Relaxed structures from a DFT study of Mo on Mg's site in MgZn3Se4 (P-43m)

They can include metastable forms and reference structures, such as a clean host or a free molecule. Learned potentials proposed many of the starting structures, and made any amorphous part.

A periodic cell (Mg5MoSe24Zn18, charge -1, atomic moments summing to 3.9 μB), relaxed in r2SCAN with forces of up to 0.22 eV/Å left:
48
Lattice="-5.7376 -5.7376 5.7376 -5.7376 5.7376 5.7376 -5.7376 0 -11.4751" pbc="T T T"
Se -7.184 1.458 -7.229
Mg -5.72 0.008 -5.761
Zn -8.592 2.851 -5.762
Zn -8.607 -2.851 -5.731
Se -12.923 -1.46 -4.287
Se -7.176 -1.439 -4.267
Se -9.997 1.471 -4.269
Se -9.922 -4.192 -4.193
Zn -11.461 -2.856 -2.874
Zn -5.735 -2.851 -2.863
Zn -14.339 -0.009 -2.864
Zn -8.598 0.006 -2.877
Zn -2.871 0.02 -2.888
Zn -11.496 2.864 -2.88
Se -4.253 -1.465 -1.477
Se -10.005 -1.427 -1.458
Se -12.951 1.471 -1.455
Se -7.192 1.488 -1.488
Se -9.995 4.263 -1.479
Se -7.191 -4.24 -1.445
Zn -8.599 -2.823 -0.006
Mg -11.483 0.022 0.01
Mg -5.72 0.016 -0.028
Zn -8.597 2.875 -0.009
Se -10.01 -4.24 1.434
Se -7.195 -1.427 1.45
Se -4.247 1.456 1.438
Se -12.944 -1.463 1.46
Se -10.005 1.489 1.469
Se -7.204 4.266 1.465
Zn -11.461 -2.846 2.848
Zn -2.848 -0.029 2.847
Zn -5.716 2.842 2.847
Zn -5.743 -2.865 2.859
Zn -14.325 0.015 2.877
Zn -8.607 0.006 2.866
Se -7.285 -4.186 4.186
Se -4.199 4.19 4.192
Se -4.272 -1.463 4.262
Se -10.029 -1.431 4.263
Se -7.205 1.467 4.258
Mo -5.683 -5.671 5.674
Zn -8.601 -2.845 5.722
Mg -5.726 0.008 5.727
Mg -11.479 0.02 5.758
Zn -8.589 2.868 5.752
Se -10.005 1.47 7.213
Se -7.218 4.238 7.219

A periodic cell (Mg11MoSe48Zn36, charge +2, atomic moments summing to 1.7 μB), relaxed in r2SCAN:
96
Lattice="5.7376 11.4751 5.7376 5.7376 5.7376 -11.4751 -5.7376 11.4751 -5.7376" pbc="T T T"
Mo 0.001 17.209 -17.207
Zn 0.074 14.305 -14.296
Zn 2.918 17.145 -14.293
Se 1.465 15.753 -12.923
Se 4.266 24.401 -12.944
Mg -0.004 11.48 -11.474
Zn -2.84 14.383 -11.487
Zn 2.857 20.068 -11.468
Zn 2.82 8.664 -11.395
Zn 2.882 14.353 -11.447
Mg -0.004 17.22 -11.448
Se 4.271 10.04 -10.01
Se 1.466 12.949 -10.007
Se -1.469 15.755 -9.991
Se 4.268 15.769 -10.002
Se 1.463 18.688 -9.999
Se 4.27 21.469 -10.011
Se 7.209 24.396 -10.001
Zn -2.825 11.57 -8.655
Zn 2.819 5.832 -8.56
Zn -0.014 8.644 -8.575
Zn 5.657 8.661 -8.563
Zn 2.868 11.508 -8.588
Zn 8.582 11.476 -8.628
Zn 0.032 14.376 -8.609
Zn 5.715 14.351 -8.617
Zn 8.56 17.148 -8.649
Zn 2.859 17.223 -8.602
Zn 5.722 20.072 -8.6
Zn 2.873 22.941 -8.624
Se 4.266 7.218 -7.182
Se 1.482 10.017 -7.205
Se 7.208 9.989 -7.227
Se -1.446 12.956 -7.208
Se 4.277 12.956 -7.199
Se 1.469 15.764 -7.191
Se 7.184 15.762 -7.202
Se 4.252 18.697 -7.196
Se 1.469 21.496 -7.22
Se 7.217 21.468 -7.203
Se 4.271 24.436 -7.229
Zn 8.557 14.309 -5.817
Zn -2.826 14.399 -5.816
Mg -0.002 5.743 -5.74
Zn -2.827 8.569 -5.661
Zn 2.864 8.638 -5.705
Mg 0.025 11.483 -5.74
Mg 5.751 11.481 -5.746
Zn 2.865 14.348 -5.742
Mg -0.009 17.219 -5.722
Mg 5.705 17.226 -5.734
Zn 2.844 20.095 -5.747
Se 1.466 7.211 -4.271
Se -1.45 10.016 -4.271
Se 4.282 10.026 -4.267
Se -4.33 12.895 -4.328
Se 1.474 12.95 -4.274
Se 7.228 12.968 -4.278
Se -1.491 15.727 -4.266
Se 4.254 15.759 -4.267
Se 10.055 15.805 -4.317
Se 7.173 18.701 -4.263
Se 4.24 21.494 -4.254
Se 1.457 18.707 -4.243
Zn 0.079 2.927 -2.916
Zn 2.885 5.77 -2.868
Zn 0.026 8.615 -2.856
Zn 5.731 8.611 -2.871
Zn 2.871 11.484 -2.878
Zn 0.006 14.331 -2.88
Zn 5.724 14.357 -2.89
Zn 2.85 17.203 -2.863
Zn -0.084 20.047 -2.914
Zn -2.84 5.739 -2.838
Se 1.464 4.301 -1.465
Se -1.467 7.236 -1.466
Se 4.275 7.218 -1.459
Se 1.471 10.03 -1.469
Se -1.485 12.947 -1.484
Se 4.277 12.958 -1.484
Se 1.462 15.731 -1.467
Se 7.219 15.757 -1.496
Se 4.243 18.699 -1.464
Se 1.416 21.545 -1.418
Mg 0.001 5.782 0.002
Zn 2.857 8.613 -0.022
Mg 0.002 11.491 0.003
Mg 5.739 11.488 -0.031
Zn 2.873 14.334 -0.014
Mg 0 17.189 0.001
Se 4.27 10.025 1.448
Se 7.211 12.964 1.436
Se 1.471 7.234 1.471
Se 1.487 12.953 1.489
Se 4.27 15.73 1.481
Se 4.334 12.896 4.336

A periodic cell (Mg11MoSe48Zn36, atomic moments summing to 3.3 μB), relaxed in r2SCAN:
96
Lattice="5.7376 11.4751 5.7376 5.7376 5.7376 -11.4751 -5.7376 11.4751 -5.7376" pbc="T T T"
Se 1.535 18.61 -15.675
Zn -0.01 14.394 -14.343
Zn 2.892 22.971 -14.319
Se 1.482 15.742 -12.919
Zn 2.868 14.323 -11.466
Mg 0.003 17.209 -11.462
Zn 2.874 20.087 -11.466
Se 4.282 9.963 -10.013
Se 1.48 12.922 -10.001
Se -1.462 15.727 -10.005
Se 4.267 15.729 -10.005
Se 1.474 18.684 -10.005
Se 4.267 21.502 -10.007
Zn -2.795 11.528 -8.672
Zn 5.753 8.567 -8.601
Zn 2.879 11.438 -8.608
Zn 0.025 14.344 -8.606
Zn 5.73 14.326 -8.604
Zn 2.874 17.206 -8.615
Zn -0.007 20.069 -8.602
Zn 5.726 20.087 -8.617
Zn 2.86 22.958 -8.61
Zn 2.802 5.792 -8.532
Se 4.269 7.214 -7.176
Se 1.469 9.99 -7.199
Se 7.218 10.002 -7.211
Se 4.269 12.921 -7.207
Se -1.441 12.951 -7.204
Se 1.48 15.748 -7.203
Se 7.188 15.744 -7.217
Se 4.272 18.679 -7.215
Se 1.466 21.479 -7.214
Se 7.214 21.479 -7.226
Se 4.268 24.437 -7.22
Zn 2.87 20.077 -5.752
Zn 8.606 20.056 -5.754
Mg 5.755 22.961 -5.769
Zn 2.867 8.607 -5.71
Zn -2.867 8.657 -5.747
Mg 0.012 11.472 -5.734
Mg 5.749 11.469 -5.734
Zn -2.867 14.305 -5.719
Zn 2.871 14.331 -5.743
Zn 8.613 14.401 -5.72
Mg 0.003 17.206 -5.725
Mg 5.733 17.212 -5.737
Se 1.473 7.185 -4.257
Se -1.444 10.005 -4.255
Se 4.272 10.011 -4.256
Se 1.47 12.946 -4.263
Se 7.211 12.964 -4.274
Se -1.475 15.74 -4.255
Se 4.262 15.742 -4.271
Se 1.464 18.7 -4.265
Se 7.19 18.692 -4.269
Se 4.294 21.485 -4.312
Se 9.945 15.831 -4.195
Zn 2.866 5.7 -2.858
Zn 0.008 8.585 -2.868
Zn 2.86 11.469 -2.862
Zn 0.008 14.35 -2.863
Zn 5.723 14.339 -2.867
Zn 2.866 17.221 -2.877
Zn 0.017 20.137 -2.862
Zn 5.725 20.093 -2.877
Zn -2.798 11.441 -2.796
Se 1.461 4.226 -1.455
Se -1.467 7.194 -1.465
Se 4.266 7.183 -1.468
Se 1.47 9.991 -1.47
Se 4.26 12.941 -1.465
Se 1.468 15.764 -1.471
Se -1.452 18.734 -1.451
Se 4.256 18.699 -1.469
Se 1.544 21.564 -1.532
Se -1.435 12.956 -1.434
Se 7.164 15.746 -1.444
Mo 0.006 0.009 0.004
Mg 0.004 5.718 0.004
Zn 2.871 8.589 -0.007
Mg 0.003 11.451 0.004
Mg 5.738 11.475 -0.005
Zn 2.858 14.35 -0.012
Zn 8.599 14.355 -0.013
Mg 0.003 17.235 0.002
Mg 5.707 17.223 0.017
Se 1.438 12.958 1.438
Se 1.471 7.197 1.472
Se 4.259 10.006 1.451
Se 7.207 12.954 1.452
Se 4.249 15.741 1.477
Se 1.458 18.732 1.457
Zn 2.806 11.448 2.806
Zn 5.721 14.318 2.869
Zn 2.851 17.234 2.851
Se 4.206 12.882 4.208

A periodic cell (Mg11MoSe48Zn36, charge -1, atomic moments summing to 3.9 μB), relaxed in r2SCAN:
96
Lattice="5.7376 11.4751 5.7376 5.7376 5.7376 -11.4751 -5.7376 11.4751 -5.7376" pbc="T T T"
Se 1.519 18.734 -15.659
Zn 2.869 17.226 -14.329
Zn 2.876 22.95 -14.327
Se 4.267 12.934 -12.937
Se 1.465 15.736 -12.942
Se 4.285 18.692 -12.92
Se 4.268 24.426 -12.937
Mg 5.734 11.457 -11.468
Zn 2.856 14.339 -11.478
Mg -0.004 17.206 -11.482
Mg 5.736 17.209 -11.469
Zn 2.867 20.087 -11.472
Mg 5.735 22.961 -11.472
Se 4.263 9.996 -10
Se 1.462 12.939 -10.002
Se 7.202 12.936 -10.002
Se -1.472 15.739 -10.004
Se 4.269 15.732 -10.006
Se 1.465 18.678 -10.007
Se 7.187 18.69 -10.021
Se 4.259 21.491 -10.001
Se 7.199 24.422 -10.001
Zn 5.748 8.605 -8.59
Zn 2.864 11.46 -8.61
Zn -0.017 14.328 -8.596
Zn 5.738 14.338 -8.593
Zn 2.867 17.203 -8.614
Zn 8.598 17.225 -8.602
Zn 5.73 20.085 -8.612
Zn 8.592 22.947 -8.611
Zn 2.855 22.95 -8.598
Zn 5.706 25.827 -8.615
Se 9.928 18.733 -7.257
Se 4.261 7.201 -7.201
Se 1.461 10.004 -7.198
Se 7.206 10.029 -7.179
Se -1.48 12.939 -7.198
Se 4.261 12.934 -7.201
Se 1.468 15.734 -7.211
Se 7.208 15.733 -7.203
Se 4.273 18.668 -7.214
Se 1.461 21.469 -7.2
Se 7.183 21.497 -7.212
Se 4.25 24.41 -7.189
Zn 2.865 8.596 -5.739
Mg -0.019 11.469 -5.73
Mg 5.728 11.477 -5.718
Zn -2.89 14.329 -5.711
Zn 2.863 14.335 -5.734
Zn 8.621 14.356 -5.705
Mg 0.006 17.205 -5.742
Mg 5.75 17.206 -5.735
Zn 2.88 20.071 -5.738
Zn 8.593 20.079 -5.749
Mg 5.726 22.951 -5.736
Se 1.465 7.199 -4.265
Se -1.478 9.999 -4.26
Se 4.258 10 -4.261
Se 1.459 12.94 -4.263
Se 7.187 12.937 -4.254
Se 4.271 15.73 -4.271
Se 9.994 15.728 -4.252
Se -1.46 15.761 -4.264
Se 1.48 18.663 -4.292
Se 7.213 18.669 -4.264
Se 4.284 21.467 -4.277
Zn 2.858 5.721 -2.86
Zn -0.01 8.599 -2.873
Zn 5.73 8.597 -2.863
Zn 2.855 11.465 -2.86
Zn 5.731 14.333 -2.851
Zn -0.008 14.353 -2.866
Zn 2.871 17.208 -2.876
Zn 8.622 17.175 -2.879
Zn 0.018 20.074 -2.864
Zn 5.743 20.066 -2.876
Zn 2.854 22.914 -2.846
Se 1.463 4.259 -1.466
Se 4.264 7.197 -1.464
Se 1.461 9.994 -1.462
Se 4.256 12.931 -1.458
Se 7.198 15.727 -1.451
Se 1.466 15.753 -1.473
Se 4.288 18.659 -1.48
Se 1.514 21.409 -1.506
Mo 0.044 0.065 -0.043
Zn 2.871 8.603 0.01
Mg 5.735 11.467 0.018
Zn 8.586 14.324 0.017
Zn 2.858 14.351 -0.001
Mg 5.739 17.202 -0.001
Zn 2.868 20.066 -0.012
Se 4.264 9.999 1.479
Se 7.199 12.931 1.489
Se 4.256 15.758 1.457
Zn 5.708 14.329 2.88

A periodic cell (Mg11MoSe48Zn36, charge +1, atomic moments summing to 2.5 μB), relaxed in r2SCAN:
96
Lattice="5.7376 11.4751 5.7376 5.7376 5.7376 -11.4751 -5.7376 11.4751 -5.7376" pbc="T T T"
Zn 2.872 11.501 -14.339
Zn 0.015 14.372 -14.319
Se 1.464 15.77 -12.933
Mg 0.03 11.499 -11.504
Zn 2.882 14.368 -11.465
Mg -0.003 17.237 -11.455
Mg 5.736 17.234 -11.475
Zn 2.866 20.097 -11.476
Mg 5.736 22.971 -11.473
Zn 2.859 8.614 -11.426
Se 4.266 10.026 -10.007
Se 1.473 12.967 -10.015
Se 7.204 12.968 -10.006
Se -1.465 15.762 -9.997
Se 4.265 15.774 -10.002
Se 1.468 18.709 -10.004
Se 7.221 18.69 -9.985
Se 4.266 21.502 -10.01
Se 7.197 24.462 -10.013
Zn -2.762 11.563 -8.708
Zn 5.69 8.615 -8.604
Zn -0.008 8.654 -8.589
Zn 2.863 11.497 -8.606
Zn 8.598 11.496 -8.611
Zn 0.031 14.382 -8.611
Zn 5.719 14.356 -8.618
Zn 2.861 17.236 -8.607
Zn 8.59 17.187 -8.607
Zn 5.729 20.098 -8.609
Zn 2.862 22.965 -8.613
Zn 2.763 5.828 -8.503
Se 4.256 7.229 -7.179
Se 1.48 10.025 -7.203
Se 7.201 9.999 -7.233
Se -1.438 12.966 -7.217
Se 4.27 12.958 -7.209
Se 1.475 15.771 -7.2
Se 7.185 15.761 -7.198
Se 4.262 18.707 -7.21
Se 1.461 21.502 -7.217
Se 7.233 21.472 -7.21
Se 4.267 24.449 -7.222
Se 10.081 18.608 -7.115
Mg 5.74 11.482 -5.752
Zn -2.86 14.353 -5.787
Zn 8.575 14.362 -5.754
Zn 2.852 20.101 -5.756
Zn 2.882 2.912 -5.743
Mg -0.023 5.752 -5.702
Zn -2.828 8.617 -5.716
Zn 2.865 8.644 -5.706
Mg 0.026 11.501 -5.739
Zn 2.868 14.357 -5.746
Mg -0.015 17.219 -5.732
Mg 5.711 17.235 -5.734
Se 1.464 7.227 -4.263
Se -1.449 10.029 -4.276
Se 4.276 10.034 -4.26
Se -4.345 12.881 -4.35
Se 1.472 12.973 -4.265
Se 7.208 12.971 -4.275
Se -1.495 15.738 -4.27
Se 4.255 15.763 -4.27
Se 1.462 18.706 -4.264
Se 7.173 18.707 -4.256
Se 4.296 21.492 -4.313
Se 9.92 15.838 -4.191
Zn 0.041 2.872 -2.863
Zn 2.87 5.757 -2.873
Zn 0.017 8.631 -2.854
Zn 5.726 8.617 -2.866
Zn -2.857 11.451 -2.865
Zn 2.869 11.498 -2.873
Zn 0.001 14.363 -2.868
Zn 5.712 14.36 -2.878
Zn 2.86 17.227 -2.871
Zn -0.016 20.098 -2.898
Se 1.57 21.554 -1.552
Se 1.47 4.286 -1.469
Se -1.469 7.236 -1.471
Se 4.264 7.22 -1.462
Se 1.473 10.037 -1.469
Se -1.488 12.955 -1.489
Se 4.262 12.967 -1.468
Se 1.465 15.765 -1.465
Se -1.462 18.721 -1.462
Se 4.261 18.702 -1.468
Se 7.164 15.75 -1.443
Mg -0.002 5.763 -0.002
Zn 2.856 8.619 -0.013
Mg 5.737 11.495 -0.015
Zn 2.862 14.357 -0.001
Mo 0.015 22.789 -0.003
Se 7.216 12.967 1.447
Se 4.271 10.026 1.461
Se 4.263 15.73 1.502

A periodic cell (Mg5MoSe24Zn18, charge +3, net moment 1 μB), relaxed in HSE06:
48
Lattice="-5.7376 -5.7376 5.7376 -5.7376 5.7376 5.7376 -5.7376 0 -11.4751" pbc="T T T"
Se -7.219 1.491 -7.163
Zn -8.507 -2.801 -5.838
Mg -5.75 0.012 -5.681
Zn -8.549 2.828 -5.598
Se -10.118 -4.311 -4.381
Se -12.834 4.345 -4.374
Se -7.225 -1.492 -4.268
Se -10.01 1.436 -4.276
Zn -2.987 -0.141 -2.975
Zn -8.591 -0.019 -2.853
Zn -11.558 -2.803 -2.785
Zn -11.334 2.839 -2.823
Zn -5.738 2.842 -2.84
Se -7.217 -4.263 -1.505
Se -9.986 -1.507 -1.486
Se -4.324 -1.454 -1.458
Se -12.891 1.487 -1.492
Se -7.22 1.464 -1.472
Se -10.02 4.303 -1.429
Zn -8.604 -2.907 -0.004
Mg -11.411 -0.001 -0.022
Mg -5.799 -0.001 0.016
Zn -8.604 2.848 -0.004
Se -7.192 4.304 1.423
Se -9.994 -4.262 1.497
Se -12.887 -1.453 1.453
Se -7.221 -1.51 1.481
Se -9.987 1.463 1.464
Se -4.32 1.49 1.485
Zn -5.649 -2.805 2.777
Zn -8.617 -0.019 2.846
Zn -11.472 2.841 2.831
Zn -5.875 2.841 2.815
Zn -14.227 -0.141 2.968
Zn -2.955 0.147 2.952
Se -4.245 -1.465 4.242
Se -9.986 -1.49 4.261
Se -7.197 1.435 4.268
Se -7.09 -4.311 4.376
Se -4.387 4.352 4.378
Zn -8.66 2.825 5.59
Mo -5.743 -5.715 5.741
Mg -11.461 0.012 5.675
Mg -5.733 -0.016 5.732
Zn -8.701 -2.799 5.831
Se -7.221 -1.46 7.223
Se -9.988 1.487 7.159
Zn -8.513 0.144 8.513

A periodic cell (Mg5MoSe24Zn18, charge +2, net moment 2 μB), relaxed in HSE06 with forces of up to 0.19 eV/Å left:
48
Lattice="-5.7376 -5.7376 5.7376 -5.7376 5.7376 5.7376 -5.7376 0 -11.4751" pbc="T T T"
Zn -8.638 0.087 -8.571
Se -7.217 1.49 -7.176
Zn -8.554 -2.828 -5.81
Mg -5.748 0.006 -5.698
Zn -8.575 2.855 -5.648
Se -10.072 -4.324 -4.342
Se -7.224 -1.492 -4.272
Se -10.01 1.447 -4.278
Zn -2.916 -0.078 -2.914
Zn -8.597 -0.013 -2.862
Zn -5.735 2.846 -2.853
Zn -11.533 -2.828 -2.823
Zn -11.377 2.855 -2.846
Se -7.217 -4.276 -1.497
Se -9.996 -1.498 -1.483
Se -4.307 -1.455 -1.465
Se -12.912 1.488 -1.495
Se -7.211 1.459 -1.468
Se -10.016 4.295 -1.442
Zn -8.604 -2.899 -0.004
Mg -11.439 0.001 -0.022
Mg -5.771 0.001 0.017
Zn -8.604 2.853 -0.004
Se -1.403 -1.389 1.399
Se -7.194 4.294 1.436
Se -9.992 -4.276 1.489
Se -12.903 -1.455 1.458
Se -7.212 -1.5 1.478
Se -9.997 1.459 1.46
Se -4.299 1.489 1.488
Zn -5.675 -2.829 2.816
Zn -11.474 2.845 2.844
Zn -5.83 2.857 2.84
Zn -14.294 -0.079 2.906
Zn -8.612 -0.013 2.854
Se -4.253 -1.454 4.248
Se -7.137 -4.324 4.335
Se -9.987 -1.49 4.266
Se -7.198 1.447 4.271
Zn -8.635 2.853 5.639
Mo -5.741 -5.719 5.739
Mg -11.462 0.006 5.694
Mg -5.736 -0.01 5.734
Zn -8.655 -2.828 5.802
Se -7.219 -1.452 7.221
Se -9.991 1.49 7.17
Zn -8.571 0.087 8.564
Se -10.076 -1.382 10.077

A periodic cell (Mg5MoSe24Zn18, charge +1, net moment 3 μB), relaxed in HSE06:
48
Lattice="-5.7376 -5.7376 5.7376 -5.7376 5.7376 5.7376 -5.7376 0 -11.4751" pbc="T T T"
Se -7.203 1.48 -7.184
Zn -8.6 -2.883 -5.781
Mg -5.742 0 -5.711
Zn -8.564 2.893 -5.71
Se -10.072 -4.361 -4.361
Se -12.903 -1.476 -4.306
Se -7.234 -1.488 -4.289
Se -10.009 1.507 -4.286
Zn -11.492 -2.89 -2.882
Zn -8.609 0.005 -2.885
Zn -2.89 -0.037 -2.874
Zn -11.441 2.908 -2.866
Zn -5.725 2.861 -2.851
Se -7.218 -4.272 -1.492
Se -10.002 -1.497 -1.505
Se -4.312 -1.45 -1.467
Se -15.65 -1.388 -1.543
Se -12.905 1.489 -1.495
Se -7.208 1.461 -1.469
Se -10.006 4.295 -1.453
Zn -8.606 -2.878 -0.003
Mg -11.438 0 -0.033
Mg -5.774 -0.004 0.027
Zn -8.604 2.862 -0.004
Se -7.204 4.296 1.448
Se -9.994 -4.273 1.486
Se -7.21 -1.499 1.502
Se -12.899 -1.449 1.462
Se -1.551 -1.374 1.529
Se -10 1.462 1.463
Se -4.307 1.486 1.486
Zn -11.484 2.859 2.845
Zn -5.719 -2.891 2.878
Zn -14.322 -0.038 2.868
Zn -8.601 0.006 2.879
Zn -5.77 2.904 2.855
Zn -2.962 0.075 2.961
Se -9.98 -1.483 4.284
Se -4.304 -1.476 4.297
Se -7.2 1.507 4.281
Se -7.145 -4.359 4.359
Mg -11.47 0.005 5.708
Mg -5.735 0.037 5.734
Zn -8.64 2.898 5.706
Mo -5.732 5.579 5.727
Zn -8.614 -2.879 5.775
Se -10.003 1.484 7.18
Zn -8.506 0.074 8.505

A periodic cell (Mg5MoSe24Zn18, charge -1, net moment 5 μB), relaxed in HSE06:
48
Lattice="-5.7376 -5.7376 5.7376 -5.7376 5.7376 5.7376 -5.7376 0 -11.4751" pbc="T T T"
Se -7.181 1.453 -7.232
Mg -5.719 0.007 -5.767
Zn -8.595 2.86 -5.771
Zn -8.612 -2.864 -5.731
Se -7.177 -1.437 -4.277
Se -10 1.476 -4.278
Se -12.943 4.25 -4.267
Se -9.942 -4.205 -4.207
Zn -11.46 -2.858 -2.88
Zn -5.733 -2.85 -2.865
Zn -14.346 -0.017 -2.858
Zn -8.6 0.012 -2.881
Zn -2.864 0.022 -2.881
Zn -11.497 2.873 -2.885
Se -4.251 -1.463 -1.475
Se -10.007 -1.424 -1.455
Se -12.946 1.465 -1.458
Se -7.191 1.483 -1.48
Se -9.996 4.266 -1.481
Se -7.185 -4.249 -1.447
Zn -8.6 -2.833 -0.006
Mg -11.486 0.018 0.011
Mg -5.717 0.012 -0.029
Zn -8.598 2.878 -0.008
Se -10.015 -4.249 1.435
Se -7.194 -1.426 1.444
Se -4.249 1.453 1.435
Se -12.947 -1.461 1.459
Se -10.008 1.483 1.464
Se -7.201 4.268 1.467
Zn -2.845 -0.028 2.838
Zn -5.74 -2.863 2.869
Zn -11.466 -2.847 2.85
Zn -14.336 0.021 2.869
Zn -8.601 0.012 2.867
Zn -5.706 2.855 2.855
Se -7.265 -4.201 4.198
Se -4.22 4.209 4.217
Se -4.269 -1.459 4.271
Se -10.027 -1.431 4.265
Se -7.198 1.475 4.264
Mo -5.693 -5.672 5.688
Zn -8.594 -2.855 5.719
Mg -5.726 0.008 5.727
Mg -11.478 0.016 5.759
Zn -8.588 2.876 5.76
Se -7.185 -1.457 7.184
Se -10.008 1.465 7.215

A periodic cell (Mg5MoSe24Zn18, charge -2, net moment 4 μB), relaxed in HSE06:
48
Lattice="-5.7376 -5.7376 5.7376 -5.7376 5.7376 5.7376 -5.7376 0 -11.4751" pbc="T T T"
Se -7.05 -1.296 -10.154
Se -7.181 1.517 -7.21
Zn -9.214 -3.498 -6.229
Zn -8.624 2.902 -5.767
Mg -5.843 -0.033 -5.7
Se -7.295 -1.52 -4.309
Se -9.995 1.5 -4.278
Se -9.912 -4.272 -4
Zn -14.215 -0.079 -2.976
Zn -11.477 2.967 -2.951
Zn -5.834 -2.785 -2.864
Zn -8.544 -0.004 -2.909
Zn -3.01 -0.04 -2.942
Zn -11.429 -2.816 -2.817
Se -12.875 1.458 -1.568
Se -7.198 1.497 -1.457
Se -7.2 -4.22 -1.37
Se -4.327 -1.459 -1.435
Se -10.009 -1.363 -1.426
Se -10.036 4.263 -1.404
Mg -11.492 0.076 0.03
Zn -8.622 2.853 0.025
Zn -8.596 -2.74 0.067
Mg -5.808 -0.017 0.056
Se -10.081 -4.239 1.399
Se -4.287 1.514 1.414
Se -7.164 -1.491 1.55
Se -12.948 -1.432 1.473
Se -10.044 1.517 1.52
Se -7.215 4.282 1.469
Zn -2.77 0.078 2.748
Zn -8.569 0.005 2.809
Zn -11.472 -2.842 2.869
Zn -5.706 2.888 2.886
Zn -14.282 -0.037 3.017
Zn -5.21 -3.519 3.489
Se -7.461 -4.266 4.149
Se -4.17 -1.302 4.164
Se -10.057 -1.378 4.259
Se -7.199 1.5 4.265
Mo -5.563 -5.318 5.563
Zn -8.651 -2.828 5.68
Mg -5.657 0.029 5.658
Zn -8.521 2.984 5.737
Mg -11.472 0.056 5.796
Se -7.093 -1.521 7.086
Se -9.873 1.456 7.148
Se -9.952 -1.439 9.948

A periodic cell (Mg5MoSe24Zn18, charge +4), relaxed in HSE06:
48
Lattice="-5.7376 -5.7376 5.7376 -5.7376 5.7376 5.7376 -5.7376 0 -11.4751" pbc="T T T"
Se -7.078 -1.32 -10.128
Se -7.217 1.486 -7.157
Zn -8.458 -2.749 -5.873
Mg -5.751 0.007 -5.664
Zn -8.494 2.773 -5.534
Se -10.127 -4.355 -4.39
Se -7.223 -1.496 -4.252
Se -10.018 1.42 -4.279
Zn -3.017 -0.163 -3
Zn -14.22 0.183 -2.989
Zn -8.589 -0.022 -2.85
Zn -11.268 2.783 -2.759
Zn -5.741 2.831 -2.837
Zn -11.602 -2.744 -2.727
Se -7.211 -4.263 -1.505
Se -9.97 -1.514 -1.482
Se -4.334 -1.448 -1.458
Se -12.883 1.482 -1.481
Se -7.231 1.468 -1.476
Se -10.018 4.316 -1.42
Zn -8.605 -2.933 -0.004
Mg -11.387 -0.006 -0.014
Mg -5.826 -0.008 0.005
Zn -8.603 2.846 -0.002
Se -7.191 4.317 1.417
Se -9.999 -4.263 1.498
Se -7.241 -1.516 1.476
Se -12.876 -1.447 1.451
Se -9.977 1.466 1.468
Se -4.33 1.479 1.471
Zn -5.608 -2.744 2.719
Zn -8.62 -0.023 2.843
Zn -11.468 2.828 2.828
Zn -5.939 2.782 2.751
Zn -14.193 -0.165 2.995
Zn -2.983 0.182 2.976
Se -9.99 -1.493 4.247
Se -4.244 -1.46 4.24
Se -7.19 1.419 4.271
Se -7.085 -4.357 4.386
Zn -8.71 2.777 5.527
Mo -5.741 -5.7 5.739
Mg -11.459 0.01 5.663
Mg -5.733 -0.029 5.732
Zn -8.755 -2.746 5.868
Se -7.224 -1.456 7.224
Se -9.989 1.489 7.154
Se -10.141 -1.309 10.127

A periodic cell (Mg5MoSe24Zn18, charge -4, net moment 2 μB), relaxed in HSE06:
48
Lattice="-5.7376 -5.7376 5.7376 -5.7376 5.7376 5.7376 -5.7376 0 -11.4751" pbc="T T T"
Se -6.97 -1.208 -10.23
Se -7.202 1.514 -7.204
Zn -9.249 -3.787 -6.286
Mg -11.303 -0.059 -5.896
Zn -8.658 2.926 -5.813
Mg -5.851 -0.023 -5.72
Se -7.277 -1.484 -4.268
Se -9.989 1.487 -4.309
Se -9.99 -4.257 -3.984
Zn -14.18 -0.092 -3.012
Zn -11.493 2.993 -3.026
Zn -8.557 0.031 -2.892
Zn -3.029 0.03 -2.858
Zn -11.439 -2.817 -2.794
Zn -5.851 -2.776 -2.817
Se -12.796 1.458 -1.623
Se -15.671 -1.37 -1.537
Se -4.327 -1.474 -1.408
Se -10.013 -1.325 -1.397
Se -7.196 1.528 -1.433
Se -10.046 4.239 -1.39
Se -7.228 -4.21 -1.335
Mg -11.518 0.101 0.044
Zn -8.615 -2.712 0.082
Mg -5.787 0.001 0.068
Zn -8.621 2.891 0.071
Se -10.114 -4.212 1.398
Se -4.299 1.517 1.442
Se -12.999 -1.393 1.483
Se -10.06 1.534 1.548
Se -7.231 4.319 1.523
Se -7.181 -1.457 1.551
Zn -2.766 0.021 2.743
Zn -8.573 0.027 2.844
Zn -11.505 -2.797 2.851
Zn -5.663 2.92 2.931
Zn -14.378 0.021 3.018
Zn -5.195 -3.827 3.475
Se -4.116 -1.411 4.1
Se -7.508 -4.242 4.228
Se -10.103 -1.343 4.255
Se -7.155 1.485 4.269
Mo -5.503 -5.375 5.483
Zn -8.69 -2.82 5.695
Mg -11.488 0.075 5.829
Zn -8.434 3.014 5.753
Se -7.055 -1.525 7.049
Se -9.807 1.453 7.057
